O(2×1)/Mo(110) with threefold-hollow adsorption at θ_O = 0.5, surface Mo atom (bonded to O and 10 Mo, and to N of the adsorbate; 1.1 Å below the adsorbate-free surface's top heavy atom) beside intact adsorbed benzotriazole, coverage 0.89 per nm² by r²SCAN+rVV10 → Mo–O bond length 2.16 Å, smallest bond length d(Mo–Mo) 2.59 Å, longest Mo–Mo bond length 3.23 Å, r(Mo_surf–N_ads) 2.11 Å